DFT results

The etch step (*O)Si(OH)3 + H2O(g) → *OH + Si(OH)4(g) (H2O breaking the last Si-O back bond, with a neighbouring group of the surface as the proton's relay; once the site has reacted with 2 H2O) on amorphous SiO₂ slab terminated with OH at an areal density of 4.1 nm⁻² (reacting Si initially has O nearest neighbors at 1.61, 1.61, 1.63 and 1.65 Å and loses its bond to the one at 1.63 Å, 1.45 nm² cell) was studied in transition-state theory on HSE06-D3(BJ)//r2SCAN+rVV10 (remark: r2SCAN+rVV10 missed its lab check on barriers; one patch of a glass that a learned potential made; one site of one small amorphous model; the products lie above the transition state; the surface is metastable, as it has a lower form), where its log10 of the rate of crossing the barrier in s⁻¹ (from the gas at 1 Torr, per free site, 250 °C) equals -7.0, its log10 of the rate of crossing the barrier in s⁻¹ (from the gas at 1 Torr, per free site, 600 °C) equals -4.0, its log10 of the rate constant of crossing the barrier in s⁻¹ (from the adsorbed state, 25 °C) equals -12.8, its log10 of the rate constant of crossing the barrier in s⁻¹ (from the adsorbed state, 250 °C) equals -2.8 and its log10 of the rate constant of crossing the barrier in s⁻¹ (from the adsorbed state, 600 °C) equals 2.5.
The reaction AlCH3(g) + H* → AlH(CH3)* (insertion in a surface bond) at a surface Si atom on hydrogen-terminated 4H-SiC(0001) surface (0.98 nm² supercell) was studied in transition-state theory on ωB97M-V//r2SCAN+rVV10 (remark: not checked against measurements), where its log10 of the rate of crossing the barrier in s⁻¹ (from the gas at 1 Torr, per free site, 1100 °C) equals 0.6, its log10 of the rate of crossing the barrier in s⁻¹ (from the gas at 1 Torr, per free site, 1350 °C) equals 1.0 and its log10 of the rate of crossing the barrier in s⁻¹ (from the gas at 1 Torr, per free site, 1600 °C) equals 1.3.
The reaction H2(g) + Cl* → H* + HCl(g) (exchange with a surface group; the two bonds swap partners) at a surface Ge atom next to Si on chlorine-terminated Si(001)-2×1 surface (2.36 nm² supercell) was studied in transition-state theory on HSE06-D3(BJ)//r2SCAN+rVV10 (remark: not checked against measurements; other bonds change too), where its log10 of the rate of crossing the barrier in s⁻¹ (from the gas at 1 Torr, per free site, 400 °C) equals -9.1, its log10 of the rate of crossing the barrier in s⁻¹ (from the gas at 1 Torr, per free site, 600 °C) equals -6.1, its log10 of the rate of crossing the barrier in s⁻¹ (from the gas at 1 Torr, per free site, 800 °C) equals -4.2 and its log10 of the rate of crossing the barrier in s⁻¹ (from the gas at 1 Torr, per free site, 1000 °C) equals -2.9.
Within transition-state theory on r2SCAN+rVV10, the reaction SiHCl3(g) → SiCl3* + H* (dissociative adsorption) at neighbouring atoms of two dimers in one row (bare Si and bare Si) on otherwise H-covered Si(001)-2×1 (2.36 nm² cell) (remark: this method missed its lab check on barriers) is found to have a log10 of the rate of crossing the barrier in s⁻¹ (from the gas at 1 Torr, per free site, 400 °C) of 3.2, a log10 of the rate of crossing the barrier in s⁻¹ (from the gas at 1 Torr, per free site, 600 °C) of 3.0, a log10 of the rate of crossing the barrier in s⁻¹ (from the gas at 1 Torr, per free site, 800 °C) of 2.9, a log10 of the rate of crossing the barrier in s⁻¹ (from the gas at 1 Torr, per free site, 1000 °C) of 2.8, a log10 of the rate constant of crossing the barrier in s⁻¹ (from the adsorbed state, 400 °C) of 11.8 and a log10 of the rate constant of crossing the barrier in s⁻¹ (from the adsorbed state, 600 °C) of 11.9.
The ligand transfer F* + SnCl4 → Cl* + SnFCl3, which hands Cl to a top Hf atom (originally bonded to 5 F and 1 O) on amorphous HfO₂ surface with an F coverage of 6.7 nm⁻² (1.19 nm² supercell) was studied in transition-state theory on ωB97M-V//r2SCAN+rVV10 (remark: r2SCAN+rVV10 missed its lab check on barriers; a higher saddle may lie on the way; a lower path may exist; one patch of a glass that a learned potential made; the barrier may be largely the molecule's release from another site; the products lie above the transition state; the surface is metastable, as it has a lower form), where its log10 of the rate of crossing the barrier in s⁻¹ (from the gas at 1 Torr, per free site, 250 °C) equals 3.2, its log10 of the rate of crossing the barrier in s⁻¹ (from the gas at 1 Torr, per free site, 350 °C) equals 2.6, its log10 of the rate constant of crossing the barrier in s⁻¹ (from the adsorbed state, 150 °C) equals 3.3, its log10 of the rate constant of crossing the barrier in s⁻¹ (from the adsorbed state, 250 °C) equals 4.9 and its log10 of the rate constant of crossing the barrier in s⁻¹ (from the adsorbed state, 350 °C) equals 6.1.
The reaction Si2H6(g) → Si2H5* + H* (dissociative adsorption) at the two atoms of one dimer (bare Ge and bare Ge) on otherwise Cl-saturated Ge(001)(2×1) (2.56 nm² supercell) was studied in transition-state theory on RPBE//r2SCAN+rVV10 (remark: r2SCAN+rVV10 missed its lab check on barriers), where its log10 of the rate of crossing the barrier in s⁻¹ (from the gas at 1 Torr, per free site, 300 °C) equals -5.0, its log10 of the rate of crossing the barrier in s⁻¹ (from the gas at 1 Torr, per free site, 400 °C) equals -4.0 and its log10 of the rate of crossing the barrier in s⁻¹ (from the gas at 1 Torr, per free site, 500 °C) equals -3.2.
Within transition-state theory on RPBE//r2SCAN+rVV10, the etch step (*N)2(*NH)Si(CH3) + H2O(g) → (*N)2Si(CH3)(OH)···*NH2 (H2O adding across the Si-N back bond (to *NH)) on β-Si₃N₄(0001) with surface group densities of 6.0 nm⁻² for NH₂ and 6.0 nm⁻² for NH (cell area 1.50 nm²) (remark: r2SCAN+rVV10 missed its lab check on barriers) is found to have a log10 of the rate of crossing the barrier in s⁻¹ (from the gas at 1 Torr, per free site, 25 °C) of -37.7, a log10 of the rate of crossing the barrier in s⁻¹ (from the gas at 1 Torr, per free site, 250 °C) of -20.9 and a log10 of the rate of crossing the barrier in s⁻¹ (from the gas at 1 Torr, per free site, 600 °C) of -11.8.
The reaction NH2N(CH3)2(g) → NH2* + N(CH3)2* (dissociative adsorption; NH2 goes to the N atom and N(CH3)2 to the Ga atom) at two top atoms that surface each other across a trough (bare Ga and bare N) on GaN(101̄0) clean surface (1.32 nm² supercell) was studied in transition-state theory on RPBE//r2SCAN+rVV10 (remark: r2SCAN+rVV10 missed its lab check on barriers), where its log10 of the rate of crossing the barrier in s⁻¹ (from the gas at 1 Torr, per free site, 700 °C) equals -5.1, its log10 of the rate of crossing the barrier in s⁻¹ (from the gas at 1 Torr, per free site, 900 °C) equals -3.9, its log10 of the rate of crossing the barrier in s⁻¹ (from the gas at 1 Torr, per free site, 1100 °C) equals -3.0, its log10 of the rate constant of crossing the barrier in s⁻¹ (from the adsorbed state, 700 °C) equals 3.5, its log10 of the rate constant of crossing the barrier in s⁻¹ (from the adsorbed state, 900 °C) equals 5.4 and its log10 of the rate constant of crossing the barrier in s⁻¹ (from the adsorbed state, 1100 °C) equals 6.8.
Within transition-state theory on RPBE//r2SCAN+rVV10, the reaction O-H* + MoO2Cl2 → O-MoO2Cl* + HCl (first ligand exchange) on (010)-oriented β-Ga₂O₃ with a hydroxylated surface, 5.8 terminal and 5.8 bridge-bonded OH per nm² (1.37 nm² supercell) (remark: r2SCAN+rVV10 missed its lab check on barriers; a higher saddle may lie on the way) is found to have a log10 of the rate of crossing the barrier in s⁻¹ (from the gas at 1 Torr, per free site, 300 °C) of -7.1 and a log10 of the rate of crossing the barrier in s⁻¹ (from the gas at 1 Torr, per free site, 400 °C) of -6.0.
The reaction O-Sn(NMe2)3* + H2O → O-Sn(NMe2)2(OH)* + HNMe2 (co-reactant's ligand exchange; following O-H* + Sn(NMe2)4 → O-Sn(NMe2)3* + HNMe2; the grafted Sn is bonded to one O and one OH of the surface) on hydroxylated rutile-SnO₂(110) carrying 4.7 terminal OH nm⁻² and 4.7 bridging OH nm⁻² (1.29 nm² supercell) was studied in transition-state theory on HSE06-D3(BJ)//r2SCAN+rVV10 (remark: r2SCAN+rVV10 missed its lab check on barriers; a barrierless path may exist; a lower path may exist; sensitive to the slab's thickness), where its log10 of the rate of crossing the barrier in s⁻¹ (from the gas at 1 Torr, per free site, 100 °C) equals -1.9, its log10 of the rate of crossing the barrier in s⁻¹ (from the gas at 1 Torr, per free site, 200 °C) equals -1.1, its log10 of the rate of crossing the barrier in s⁻¹ (from the gas at 1 Torr, per free site, 300 °C) equals -0.6, its log10 of the rate of crossing the barrier in s⁻¹ (from the gas at 1 Torr, per free site, 400 °C) equals -0.2, its log10 of the rate constant of crossing the barrier in s⁻¹ (from the adsorbed state, 100 °C) equals 0.6 and its log10 of the rate constant of crossing the barrier in s⁻¹ (from the adsorbed state, 200 °C) equals 3.2.
Within transition-state theory on RPBE//r2SCAN+rVV10, the reaction SiH4(g) → SiH3* + H* (dissociative adsorption) at the two atoms of one dimer (bare Ge and bare Ge) on clean Si0.75Ge0.25(001)-2×1, strained to the lattice of Si (−1.0%) (2.36 nm² cell) (remark: r2SCAN+rVV10 missed its lab check on barriers; one random arrangement of the alloy) is found to have a log10 of the rate of crossing the barrier in s⁻¹ (from the gas at 1 Torr, per free site, 400 °C) of -2.7, a log10 of the rate of crossing the barrier in s⁻¹ (from the gas at 1 Torr, per free site, 600 °C) of -1.3, a log10 of the rate of crossing the barrier in s⁻¹ (from the gas at 1 Torr, per free site, 800 °C) of -0.3 and a log10 of the rate of crossing the barrier in s⁻¹ (from the gas at 1 Torr, per free site, 1000 °C) of 0.3.
Within transition-state theory on RPBE//r2SCAN+rVV10, the reaction SiH4(g) → SiH3* + H* (dissociative adsorption; SiH3 goes to the Al adatom and H to the Al rest atom) at an adatom and the nearest rest atom (bare Al and bare Al) on clean AlN(0001)-2×2 with Al adatoms (1.00 nm² cell) (remark: r2SCAN+rVV10 missed its lab check on barriers; other bonds change too) is found to have a log10 of the rate of crossing the barrier in s⁻¹ (from the gas at 1 Torr, per free site, 1100 °C) of 2.2, a log10 of the rate of crossing the barrier in s⁻¹ (from the gas at 1 Torr, per free site, 1350 °C) of 2.5 and a log10 of the rate of crossing the barrier in s⁻¹ (from the gas at 1 Torr, per free site, 1600 °C) of 2.7.